First-principles data

With binary-encounter-Bethe (BEB) theory on Hartree-Fock orbitals with an ωB97M-V threshold, we obtain for gaseous CBrI3 (name: bromotriiodomethane) (remark: this method missed its lab check) a maximum total electron-impact ionization cross section of 20.8 Å².
Calculations on the vacancy–hydrogen complex (V_S–H_i) in 2H-moly disulfide (P63/mmc, #194) (2H polytype, at the measured lattice, charge +1, C3v symmetry, local vibrational mode: the highest of 2) with RPBE yield a mode frequency (harmonic) of 1036 1/cm.
With r²SCAN, we obtain for an added chlorine atom in amorphous W2C (in one cell, at the most stable site, with nearby atoms W 2.36, W 2.36, W 2.44, W 2.50, C 2.63, W 2.88 Å away) (remark: a most stable site has a host atom moved to another place, and a lower one may have been missed; a learned potential made the glass) a Cl vibrational frequency (frozen host, lowest of three modes) of 294 1/cm, an intermediate of the three vibrational eigenfrequencies of the Cl atom in a static host of 324 1/cm and an ω_max of the three Cl vibrational modes in the frozen-host approximation of 378 1/cm.
With RPBE on rescaled r²SCAN geometries, we obtain for a freestanding 0.66-nm-thick (101)-oriented thin film of Ru2Al3 (I4/mmm, #139) (atomic layers: 11, termination: Al on both faces, as-cut spacing to next Al layer: 0.58 Å) (remark: this method missed its lab check on elements' work functions) a work function Φ of 3.82 eV.